Relaxed structures from a DFT study of interstitial In near the interface of amorphous Al2O3 on amorphous InGaZn4O7

They can include metastable forms and reference structures, such as a clean host or a free molecule. Learned potentials proposed many of the starting structures, and made any amorphous part.

A periodic cell (Al52Ga11In12O155Zn44, charge +2, net moment 1 μB), relaxed in r2SCAN:
274
Lattice="11 0 0 0 11 0 0 0 25.5228" pbc="T T T"
Zn 3.631 4.329 0.032
O 2.158 0.309 0.068
Al 3.595 1.338 0.082
O 8.632 7.854 0.139
Zn 0.501 1.273 0.228
Zn 2.407 6.855 0.19
Zn 5.017 8.708 0.318
Al 10.75 4.558 0.364
In 7.438 6.159 0.439
Ga 6.572 0.443 0.489
In 7.626 3.418 0.466
Zn 10.616 7.91 0.492
O 7.065 9.732 0.571
O 3.154 8.786 0.752
O 3.068 5.566 1.395
O 5.906 7.339 1.379
O 3.987 1.836 1.748
O 10.481 1.398 1.979
O 10.883 4.445 2.14
In 7.776 8.426 2.145
O 6.794 1.118 2.194
O 0.853 7.576 2.152
Zn 4.53 6.439 2.41
O 8.37 6.374 2.399
Zn 8.676 1.603 2.459
O 7.84 3.372 2.602
Zn 1.411 5.696 2.556
Zn 2.451 8.806 2.623
In 5.583 2.953 2.703
Zn 10.882 10.706 2.894
O 9.566 9.274 3.011
Ga 3.046 0.895 3.115
O 1.763 10.564 3.066
Zn 0.385 2.792 3.209
O 4.903 4.807 3.396
In 8.938 4.83 3.694
Zn 10.642 7.718 3.697
O 3.822 7.8 3.656
O 2.187 2.406 3.812
O 6.993 9.399 3.751
O 4.397 10.88 3.809
Zn 6.274 0.256 3.899
O 1.94 5.454 4.449
Zn 5.254 8.805 4.561
O 5.211 2.395 4.675
O 10.235 3.359 4.739
Ga 8.708 9.964 4.674
O 10.317 0.13 4.827
In 3.341 3.824 4.868
Zn 5.747 5.736 4.921
O 9.922 6.303 4.96
O 0.958 8.36 5.007
Zn 2.624 7.269 5.143
O 7.691 0.432 5.275
O 7.572 4.992 5.353
Zn 1.042 10.31 5.415
Zn 4.399 0.625 5.712
O 6.38 7.364 5.66
In 0.366 4.855 5.777
Zn 9.512 1.605 5.932
O 8.976 8.628 5.876
Ga 8.155 6.86 5.999
O 2.546 0.304 6.18
O 4.658 4.693 6.181
O 5.119 9.805 6.215
In 6.468 3.255 6.295
O 1.879 3.607 6.656
In 10.765 7.99 6.798
O 3.345 7.753 6.854
Zn 6.721 10.819 6.949
Zn 1.606 1.658 7.083
O 8.239 2.432 7.147
O 5.529 1.441 7.173
Zn 5.462 8.219 7.348
O 0.625 6.169 7.435
O 0.851 9.606 7.444
Zn 2.961 9.636 7.391
O 10.772 1.525 7.582
O 8.841 6.914 7.781
Zn 4.726 5.133 8.067
Zn 2.432 6.815 8.237
O 6.274 4.021 8.294
O 6.809 9.564 8.414
Ga 2.015 3.864 8.539
Zn 4.285 1.195 8.642
Zn 9.737 2.875 8.552
O 5.642 6.763 8.588
Zn 0.108 10.905 8.668
Zn 7.02 2.302 8.824
O 2.616 2.148 8.895
O 3.912 10.306 8.946
Zn 7.316 5.615 8.952
Zn 10.265 5.721 8.98
O 3.135 5.154 9.163
O 8.821 4.462 9.344
In 8.388 8.524 9.297
O 0.424 4.019 9.404
O 9.591 10.172 9.675
O 2.327 7.79 9.825
O 5.736 1.362 10.001
O 8.598 2.038 10.07
Zn 5.718 10.219 10.086
O 10.421 7.191 10.231
O 1.207 0.012 10.275
Zn 5.541 7.285 10.442
O 7.544 7.04 10.474
In 2.869 9.628 10.706
Ga 8.601 0.369 10.813
In 2.179 1.728 11.007
Ga 1.069 7.301 11.041
Ga 8.445 3.678 11.114
O 7.29 10.209 11.243
O 6.622 3.928 11.326
Zn 3.466 5.128 11.258
O 4.779 8.851 11.265
Ga 5.437 2.496 11.404
Zn 0.43 4.412 11.376
Zn 10.834 10.04 11.441
O 3.732 3.208 11.531
O 3.513 0.333 11.813
O 9.628 4.949 11.829
Zn 9.002 6.938 11.782
O 1.697 5.803 12.021
O 4.94 6.145 11.964
O 1.212 8.835 12.045
O 9.769 0.431 12.214
O 0.73 2.679 12.155
O 9.424 8.649 12.645
Zn 6.484 5.316 12.759
O 8.45 2.649 12.857
Zn 4.736 7.845 12.998
Zn 7.768 9.575 13.013
O 5.658 1.621 13.118
Ga 10.185 2.008 13.14
Al 4.14 0.544 13.417
O 8.011 6.229 13.602
Zn 0.024 8.591 13.691
Zn 9.671 5.276 13.789
O 2.999 7.543 13.856
Zn 4.303 3.291 14.015
Al 1.99 6.09 14.001
Ga 7.112 2.439 14.096
Zn 1.581 2.684 14.139
O 6.351 8.317 14.091
O 2.705 4.443 14.194
O 0.205 6.665 14.201
O 3.212 1.679 14.287
O 6.176 4.082 14.307
O 4.231 9.983 14.31
O 0.228 1.24 14.394
O 10.492 3.701 14.373
O 7.21 10.642 14.565
O 1.239 9.624 14.838
Al 2.861 8.928 14.921
Al 7.581 7.312 14.954
Al 5.793 9.76 15.217
Al 0.36 10.998 15.542
O 7.791 1.898 15.736
O 9.058 7.813 15.822
Al 8.124 0.192 15.937
O 9.701 10.42 15.924
Al 5.876 4.777 16.028
O 4.346 5.721 15.961
O 1.811 6.034 15.96
Al 0.156 6.715 16.03
O 4.572 3.27 16.124
Al 10.724 3.765 16.09
Al 2.951 4.456 16.098
O 1.469 3.272 16.23
O 6.855 6.361 16.231
O 5.314 0.172 16.51
O 10.072 5.411 16.552
O 3.192 8.422 16.569
O 6.373 8.909 16.669
Al 9.721 8.971 16.943
O 7.357 4.141 16.968
O 0.865 0.532 17.062
Al 4.806 1.794 17.055
O 0.316 8.193 17.053
O 9.829 2.843 17.225
Al 3.491 6.524 17.349
Al 1.577 2.005 17.491
Al 7.928 2.523 17.506
Al 8.483 5.401 17.474
O 7.718 0.045 17.691
Al 6.404 7.477 17.774
Al 1.908 8.659 17.788
O 3.249 1.544 17.888
O 3.055 4.754 17.875
Al 6.058 10.261 17.927
O 6.126 2.325 18.184
O 5.001 6.578 18.4
O 7.754 6.619 18.561
O 2.402 7.207 18.593
O 9.444 9.433 18.643
O 2.184 10.035 18.814
O 1.062 2.947 18.899
O 9.14 4.587 19.046
O 5.957 8.846 19.044
O 8.749 1.915 19.097
Al 10.157 3.087 19.066
Al 8.907 0.149 19.198
Al 3.279 0.357 19.198
O 5.035 0.131 19.276
Al 2.467 4.188 19.39
Al 5.696 3.113 19.682
O 3.885 3.125 20.029
O 6.419 4.705 20.048
O 1.125 5.287 20.039
Al 5.162 5.956 20.041
Al 9.972 8.488 20.021
Al 8.162 5.626 20.101
O 0.696 8.4 20.129
O 10.646 0.246 20.246
Al 2 6.965 20.291
Al 1.156 10.134 20.382
O 9.321 6.976 20.454
Al 4.982 8.679 20.511
O 7.71 10.818 20.521
O 3.539 5.624 20.608
O 2.41 0.44 20.759
Al 6.047 0.356 20.778
O 10.497 3.046 20.933
O 3.255 8.375 20.948
O 5.83 2.071 21.119
O 5.811 7.203 21.157
Al 0.595 4.337 21.383
Al 10.72 1.432 21.627
O 9.483 9.171 21.613
O 5.253 10.011 21.625
Al 4.125 2.638 21.764
O 2.192 3.725 22.044
O 8.347 5.541 22.015
O 1.794 6.639 22.116
Al 8.995 7.308 22.164
Al 8.383 10.481 22.16
O 0.936 10.042 22.338
Al 2.313 0.315 22.548
O 9.197 1.142 22.471
Al 3.252 5.379 22.458
O 4.658 4.12 22.658
Al 2.902 8.115 22.706
O 3.91 1.168 22.756
O 1.028 1.603 22.926
O 10.829 4.794 22.942
O 6.802 0.303 22.999
Al 5.91 7.318 23.013
O 7.613 7.951 23.015
O 4.155 6.894 23.14
Al 9.048 4.537 23.22
O 10.393 7.486 23.27
Al 5.019 10.599 23.34
O 7.59 3.377 23.373
Al 10.598 9.308 23.355
Al 7.858 1.621 23.474
O 3.216 9.868 23.491
Al 0.787 6.371 23.632
Al 6.008 4.259 23.721
Al 1.637 3.237 23.772
O 8.963 10.007 23.848
O 2.297 5.096 24.084
O 6.422 5.912 24.092
O 5.742 8.925 24.069
O 1.876 7.883 24.197
Al 7.709 8.966 24.518
O 3.01 2.719 24.777
Al 2.085 9.576 25.019
O 4.992 0.375 25.09
O 0.394 3.108 25.128
O 9.123 4.658 25.064
O 0.265 9.57 25.085
O 7.917 1.512 25.263
O 5.588 3.649 25.372
O 0.35 6.133 25.42

A periodic cell (Al52Ga11In12O155Zn44, charge +2, net moment 1 μB), relaxed in r2SCAN:
274
Lattice="11 0 0 0 11 0 0 0 25.5228" pbc="T T T"
O 5.503 3.965 0.075
O 8.381 7.666 0.104
Zn 10.297 7.799 0.155
Al 10.641 4.65 0.298
Ga 6.591 0.498 0.4
Zn 5.105 8.628 0.382
In 7.305 5.749 0.482
Zn 2.157 7.103 0.496
O 7.004 9.748 0.565
O 3.258 8.943 0.766
O 2.993 5.633 1.393
In 8.628 2.361 1.519
O 5.995 7.184 1.455
O 10.597 1.431 1.568
O 3.838 1.842 1.589
Zn 10.956 10.466 1.697
O 6.688 1.412 1.994
O 7.588 4.243 2.008
O 10.846 4.473 2.065
In 7.781 8.416 2.087
In 5.505 3.181 2.216
O 1.166 7.623 2.202
Zn 4.449 6.47 2.428
Zn 1.382 5.674 2.608
O 9.077 6.849 2.657
Zn 2.692 8.989 2.694
O 9.591 9.57 2.768
O 1.597 10.645 2.854
Ga 2.989 0.968 2.985
Zn 0.332 2.701 2.986
O 4.771 4.796 3.307
Zn 10.621 7.889 3.368
Zn 6.031 0.429 3.617
In 8.971 5.005 3.563
O 6.97 9.527 3.614
O 3.898 7.823 3.732
O 4.184 10.744 3.672
O 2.058 2.37 3.772
O 5.048 2.314 4.254
Ga 8.701 10.217 4.365
O 10.274 3.467 4.54
O 1.896 5.441 4.507
O 7.667 0.791 4.64
Zn 8.714 2.33 4.567
Zn 5.539 8.544 4.563
In 3.334 3.761 4.679
Zn 5.987 5.245 4.762
Zn 0.922 10.415 4.767
O 7.531 3.948 4.895
O 0.843 8.393 4.887
O 10.208 0.264 5.04
O 6.636 6.957 5.124
Zn 2.576 7.295 5.088
O 9.708 6.192 5.302
Zn 4.152 0.065 5.613
O 8.92 8.916 5.737
In 0.335 4.821 5.822
Ga 8.195 7.213 5.938
O 2.25 0.053 6.092
In 6.159 2.8 6.13
O 4.671 4.493 6.074
O 5.412 9.616 6.161
In 10.714 7.987 6.624
Zn 9.453 0.843 6.665
O 1.786 3.5 6.69
O 5.016 1.244 6.921
O 3.197 7.79 6.863
Zn 1.569 1.564 6.998
Zn 6.583 10.852 7.138
O 7.76 1.418 7.269
Zn 2.441 9.546 7.427
O 0.599 6.184 7.454
Zn 5.053 8.497 7.742
O 8.746 7.121 7.751
O 0.574 9.355 7.827
O 10.8 1.497 7.873
Zn 4.867 5.098 7.892
O 6.478 3.957 8.002
Zn 2.392 6.732 8.252
Ga 2.127 3.76 8.533
O 5.668 6.769 8.49
Zn 4.208 0.988 8.64
O 6.645 9.624 8.68
Zn 7.421 5.652 8.752
O 3.79 10.058 8.761
O 2.575 2.011 8.919
Zn 7.133 2.379 8.881
Zn 10.087 2.912 8.941
Zn 0.094 10.827 8.901
O 3.279 5.07 9.046
Zn 10.364 5.785 9
O 8.924 4.486 9.269
In 8.35 8.583 9.266
O 0.6 4.074 9.522
O 9.479 10.215 9.846
O 5.713 1.413 9.901
O 2.473 7.596 9.933
O 8.676 2.111 10.154
O 10.479 7.184 10.307
O 7.59 7.035 10.43
Zn 5.596 7.221 10.396
Zn 5.773 10.33 10.364
O 1.259 10.954 10.42
In 2.908 9.54 10.683
Ga 8.617 0.469 10.993
In 2.235 1.704 11.078
Ga 1.122 7.26 11.107
Ga 8.466 3.748 11.159
Zn 3.502 5.165 11.166
O 4.843 8.815 11.235
O 6.638 3.953 11.273
Ga 5.442 2.515 11.357
O 3.746 3.235 11.477
Zn 0.503 4.424 11.499
Zn 10.833 9.998 11.565
O 7.211 10.544 11.588
O 3.708 0.299 11.68
O 9.67 4.972 11.846
Zn 9.021 6.974 11.767
O 4.973 6.147 11.952
O 1.772 5.788 12.103
O 1.269 8.803 12.085
O 0.76 2.664 12.197
O 9.862 0.468 12.315
O 9.469 8.672 12.681
Zn 6.497 5.319 12.774
O 8.469 2.679 12.881
Zn 4.785 7.849 12.994
O 5.682 1.686 13.098
Zn 7.837 9.592 13.132
Ga 10.212 2.066 13.22
Al 4.22 0.537 13.339
O 8.028 6.266 13.599
Zn 9.701 5.351 13.823
Zn 0.069 8.578 13.754
O 3.062 7.56 13.893
Zn 4.324 3.279 14.027
O 3.196 1.664 14.098
Ga 7.133 2.45 14.12
Al 2.07 6.095 14.055
O 6.378 8.349 14.106
Zn 1.606 2.71 14.191
O 6.204 4.1 14.325
O 2.739 4.436 14.257
O 0.273 6.674 14.266
O 4.272 10.015 14.288
O 10.512 3.767 14.396
O 0.213 1.334 14.526
O 7.22 10.683 14.63
O 1.274 9.683 14.833
Al 2.896 8.976 14.92
Al 7.593 7.335 14.976
Al 5.804 9.79 15.252
Al 0.384 0.027 15.592
O 7.822 1.927 15.762
O 9.062 7.847 15.837
Al 8.155 0.22 15.986
Al 5.919 4.799 16.044
O 4.372 5.693 16.007
O 1.891 6.053 16.028
O 9.727 10.439 15.957
O 4.569 3.226 16.11
Al 10.752 3.777 16.12
Al 0.242 6.719 16.099
Al 3 4.422 16.163
O 6.853 6.389 16.235
O 1.493 3.276 16.278
O 5.311 0.178 16.542
O 10.124 5.437 16.594
O 3.224 8.491 16.569
O 6.391 8.926 16.687
O 7.396 4.176 16.982
Al 9.743 8.984 16.97
O 0.899 0.539 17.116
Al 4.821 1.795 17.102
O 0.355 8.234 17.061
O 9.845 2.874 17.257
Al 3.488 6.511 17.375
Al 7.949 2.554 17.531
Al 8.534 5.417 17.52
Al 1.593 2.022 17.563
O 7.734 0.06 17.725
Al 6.417 7.494 17.788
Al 1.958 8.724 17.796
O 3.27 1.568 17.945
O 3.087 4.735 17.943
Al 6.077 10.273 17.952
O 6.151 2.357 18.19
O 5.008 6.601 18.406
O 7.778 6.647 18.572
O 2.414 7.253 18.592
O 9.48 9.464 18.67
O 2.23 10.077 18.855
O 1.069 2.97 18.957
O 8.76 1.935 19.118
Al 10.167 3.112 19.104
O 9.156 4.62 19.084
O 5.982 8.861 19.059
Al 8.935 0.172 19.234
O 5.08 0.164 19.303
Al 3.322 0.393 19.27
Al 2.49 4.222 19.5
Al 5.733 3.115 19.707
O 6.432 4.713 20.038
O 1.098 5.372 20.016
Al 5.165 5.949 20.032
O 3.93 3.103 20.096
Al 8.166 5.67 20.136
Al 10.002 8.543 20.067
O 0.724 8.469 20.171
O 10.681 0.29 20.277
Al 1.996 7.023 20.293
Al 1.186 10.191 20.412
O 9.356 7.025 20.479
Al 5.012 8.671 20.523
O 3.539 5.605 20.595
O 7.764 10.81 20.56
Al 6.106 0.345 20.804
O 2.442 0.446 20.831
O 3.292 8.373 20.944
O 10.464 3.095 20.956
O 5.908 2.063 21.137
O 5.827 7.182 21.136
Al 0.495 4.462 21.365
O 5.304 10.003 21.631
Al 10.716 1.489 21.655
O 9.548 9.22 21.674
Al 4.258 2.61 21.809
O 2.106 3.84 21.964
O 8.324 5.599 22.011
O 1.792 6.719 22.109
Al 9.014 7.326 22.192
Al 8.383 10.481 22.237
Al 3.251 5.38 22.439
O 9.227 1.126 22.529
O 0.938 10.111 22.462
Al 2.325 0.351 22.637
O 4.65 4.09 22.74
Al 2.949 8.104 22.718
O 3.94 1.178 22.798
O 1.028 1.676 22.94
O 10.742 4.939 22.911
O 7.597 8.024 22.927
O 6.84 0.304 23.028
Al 5.935 7.264 22.994
O 4.178 6.859 23.108
O 7.527 3.399 23.337
Al 8.938 4.609 23.294
Al 5.049 10.554 23.348
O 10.39 7.552 23.372
Al 10.579 9.362 23.361
O 3.282 9.827 23.44
Al 7.875 1.687 23.5
Al 0.835 6.402 23.646
Al 1.627 3.376 23.685
Al 5.988 4.224 23.874
O 8.964 9.953 23.945
O 2.251 5.153 24.022
O 6.474 5.893 24.056
O 5.736 8.866 24.085
O 1.905 7.914 24.237
Al 7.623 8.909 24.516
O 2.966 2.817 24.713
O 5.007 0.416 25.022
O 0.337 3.298 24.963
Al 2.151 9.572 24.982
O 9.02 4.768 25.087
O 2.147 0.353 25.224
O 7.988 1.513 25.239
O 0.268 9.537 25.332
Al 3.581 1.385 25.426
Zn 0.586 1.468 25.37
O 0.336 6.2 25.427
Zn 3.526 4.488 25.488

A periodic cell (Al52Ga11In12O155Zn44, charge +3), relaxed in r2SCAN:
274
Lattice="11 0 0 0 11 0 0 0 25.5228" pbc="T T T"
Al 3.713 1.384 0.038
O 8.612 7.715 0.229
Zn 0.592 1.304 0.334
Zn 3.309 4.459 0.344
Al 10.643 4.579 0.328
Zn 5.131 8.605 0.323
Zn 2.161 7.134 0.545
O 7.01 9.68 0.529
Ga 6.673 0.448 0.562
Zn 10.509 7.935 0.625
O 5.456 4.284 0.697
In 7.472 5.65 0.839
O 3.301 8.972 0.816
O 5.963 7.173 1.361
Zn 8.622 2.225 1.558
O 2.881 5.734 1.592
O 3.959 1.91 1.684
O 10.432 1.538 1.87
O 10.808 4.485 2.132
O 0.861 7.676 2.148
In 7.724 8.398 2.139
O 6.844 1.3 2.161
O 7.782 3.85 2.22
In 5.71 3.173 2.523
Zn 4.493 6.514 2.467
O 8.454 6.484 2.59
Zn 1.229 5.739 2.704
Zn 2.471 9.003 2.716
O 1.71 10.767 2.745
O 9.54 9.337 2.934
Zn 10.784 10.854 2.866
Ga 3.047 1.007 3.066
Zn 0.327 2.802 3.198
O 4.833 4.905 3.475
O 6.938 9.558 3.646
In 8.934 4.804 3.739
Zn 10.549 7.801 3.716
O 3.803 7.928 3.669
O 4.362 0.001 3.839
O 2.173 2.493 3.798
Zn 6.29 0.559 3.906
O 5.487 2.463 4.498
O 1.919 5.511 4.522
Zn 5.288 8.927 4.526
Ga 8.638 10.009 4.592
O 10.291 0.153 4.801
O 10.218 3.353 4.757
In 3.36 3.893 4.806
Zn 5.721 5.77 4.973
O 9.987 6.289 5.012
O 0.952 8.428 4.964
Zn 2.615 7.337 5.15
O 7.678 0.414 5.366
O 7.57 5.041 5.383
Zn 0.899 10.329 5.541
O 6.361 7.419 5.638
Zn 4.311 0.556 5.727
O 8.988 8.602 5.709
In 0.366 4.827 5.82
Zn 9.444 1.578 5.929
Ga 8.136 6.885 5.961
O 2.467 0.261 6.238
O 4.653 4.645 6.205
O 5.071 9.79 6.247
In 6.458 3.249 6.27
O 1.878 3.597 6.683
In 10.735 7.928 6.742
O 3.305 7.755 6.892
Zn 6.67 10.814 6.953
O 5.431 1.456 7.093
Zn 1.579 1.676 7.098
O 8.217 2.447 7.166
Zn 5.411 8.193 7.328
O 0.627 6.149 7.486
O 0.772 9.544 7.487
Zn 2.903 9.623 7.466
O 10.746 1.493 7.589
O 8.854 6.985 7.748
Zn 4.711 5.111 8.082
O 6.264 4.014 8.303
Zn 2.404 6.818 8.28
O 6.79 9.585 8.442
Zn 9.73 2.873 8.541
Zn 4.267 1.203 8.611
Ga 2.001 3.871 8.553
O 5.633 6.758 8.587
Zn 0.075 10.889 8.695
Zn 7.026 2.31 8.825
O 2.618 2.167 8.944
Zn 7.296 5.613 8.954
Zn 10.271 5.724 8.996
O 3.888 10.329 9.001
O 3.131 5.144 9.201
O 8.817 4.482 9.332
In 8.393 8.532 9.258
O 0.413 3.988 9.43
O 9.571 10.171 9.744
O 2.392 7.787 9.885
O 5.705 1.386 9.984
O 8.605 2.04 10.069
Zn 5.735 10.236 10.087
O 1.216 0 10.284
O 10.453 7.181 10.256
Zn 5.535 7.322 10.431
O 7.549 7.068 10.468
In 2.882 9.65 10.78
Ga 8.613 0.4 10.882
In 2.17 1.728 11.009
Ga 8.462 3.675 11.099
Ga 1.099 7.294 11.06
O 6.638 3.927 11.346
Zn 3.482 5.127 11.253
O 4.8 8.883 11.307
O 7.238 10.331 11.33
Ga 5.45 2.5 11.402
Zn 0.451 4.395 11.384
Zn 10.841 10.029 11.451
O 3.758 3.211 11.679
O 9.647 4.938 11.82
Zn 9.022 6.93 11.761
O 3.391 0.363 12.017
O 1.714 5.782 12.038
O 4.956 6.153 11.95
O 1.211 8.825 12.078
O 9.829 0.448 12.247
O 0.821 2.705 12.234
Zn 6.501 5.342 12.748
O 9.402 8.635 12.661
O 8.486 2.619 12.812
Zn 4.732 7.829 13.011
Zn 7.742 9.539 13.009
O 5.641 1.661 13.142
Ga 10.26 2.022 13.173
Al 4.203 0.502 13.538
O 8.038 6.195 13.614
Zn 0.01 8.551 13.688
Zn 9.683 5.217 13.771
O 2.995 7.478 13.865
Ga 7.147 2.49 14.042
Zn 4.34 3.339 13.95
Al 1.963 6.042 13.983
Zn 1.748 2.569 14.239
O 2.703 4.388 14.217
O 0.187 6.614 14.179
O 6.351 8.211 14.165
O 6.205 4.114 14.329
O 4.255 9.866 14.297
O 0.397 1.183 14.354
O 10.425 3.611 14.389
O 7.161 10.58 14.558
O 3.497 1.535 14.764
Al 2.862 8.858 14.924
O 1.236 9.546 14.884
Al 7.638 7.257 14.977
Al 5.803 9.644 15.253
Al 0.37 10.951 15.525
O 7.798 1.883 15.654
O 9.153 7.75 15.808
O 9.69 10.385 15.845
Al 8.123 0.179 15.863
O 4.372 5.791 15.991
O 1.777 6.012 15.953
Al 0.098 6.694 16.011
O 4.516 3.379 16.116
Al 10.681 3.708 16.094
Al 2.947 4.495 16.113
Al 5.855 4.756 16.063
O 1.45 3.251 16.232
O 6.985 6.313 16.33
O 5.237 0.005 16.477
O 10.03 5.355 16.516
Al 4.533 1.658 16.599
O 3.196 8.396 16.594
O 6.527 8.905 16.725
Al 9.744 8.969 16.909
O 0.766 0.48 17.086
O 7.294 4.078 17.06
O 0.312 8.152 17.102
O 9.8 2.747 17.215
Al 8.421 5.386 17.419
Al 3.51 6.578 17.364
Al 1.499 1.961 17.472
Al 7.81 2.398 17.469
O 7.743 0.145 17.646
O 3.183 1.472 17.786
Al 1.903 8.66 17.801
O 5.942 2.148 17.875
O 3.05 4.796 17.907
Al 6.47 7.525 17.853
Al 6.074 10.33 17.94
O 5.033 6.639 18.411
O 2.421 7.234 18.645
O 9.421 9.42 18.61
O 7.829 6.648 18.659
O 0.994 2.963 18.847
O 2.163 10.036 18.838
Al 10.109 3.064 19.04
O 9.217 4.622 18.976
O 8.658 1.968 19.133
O 6 8.902 19.082
Al 8.924 0.194 19.189
Al 3.263 0.369 19.184
O 5.021 0.188 19.334
Al 5.326 2.875 19.299
Al 2.29 4.205 19.339
O 3.643 2.962 19.938
O 6.051 4.438 19.904
Al 9.971 8.428 19.949
Al 5.093 5.919 19.994
O 1.072 5.338 20.105
Al 8.413 5.694 20.062
O 10.638 0.306 20.24
O 0.691 8.435 20.201
Al 2.026 7.005 20.348
Al 1.117 10.184 20.394
O 7.732 10.881 20.494
O 3.496 5.609 20.615
Al 5.062 8.639 20.562
O 9.534 6.866 20.692
O 2.389 0.448 20.773
Al 6.083 0.381 20.808
O 5.994 2.159 20.862
O 10.52 3.067 20.934
O 3.347 8.331 21.027
O 5.87 7.093 21.146
O 9.359 9.19 21.439
Al 6.585 3.731 21.515
Al 0.383 4.492 21.461
O 7.924 4.951 21.623
O 5.344 9.993 21.639
Al 10.794 1.479 21.663
Al 3.726 2.714 21.686
O 2.202 3.785 22.063
Al 8.432 10.54 22.119
O 1.849 6.691 22.193
Al 9.307 7.619 22.26
O 4.835 4.037 22.362
Al 3.227 5.413 22.449
O 0.894 10.198 22.43
Al 2.366 0.335 22.591
O 9.318 1.097 22.563
O 3.943 1.255 22.651
Al 3.051 8.072 22.811
O 6.877 0.339 22.934
O 1.135 1.71 22.937
O 10.524 5.149 22.886
Al 6.063 7.06 23.021
O 7.835 7.523 23.115
O 7.364 3.178 23.169
O 4.279 6.751 23.188
Al 8.442 4.864 23.414
O 10.617 7.773 23.366
Al 5.172 10.524 23.354
O 3.346 9.868 23.471
Al 7.983 1.575 23.599
Al 10.733 9.52 23.632
Al 0.808 6.439 23.716
Al 1.76 3.268 23.831
O 8.946 9.873 23.802
O 6.738 5.578 24.015
O 5.911 8.761 23.985
O 2.271 5.085 24.086
In 5.589 3.803 24.285
O 2.027 7.925 24.314
Al 7.762 8.759 24.565
O 3.421 2.912 24.691
O 5.128 0.469 25.006
O 8.981 4.622 25.134
Al 2.225 9.656 25.061
O 0.588 3.199 25.192
O 2.248 0.477 25.279
O 7.979 1.531 25.318
O 0.386 9.689 25.276
O 0.3 6.172 25.443
